Calculated properties

Task: estimate the HISS result for a (010) film of barium magnesium fluoride (BaMgF4) (around 7 Å in thickness).
Answer: E_vac − E_VBM 10.71 eV